{"formula": "Li2TaNbO6 (lithium tantalum niobium oxide)", "sg": "R-3, No. 148", "xc": "HSE06@PBE", "calculated E_g (direct) [eV]": 4.847}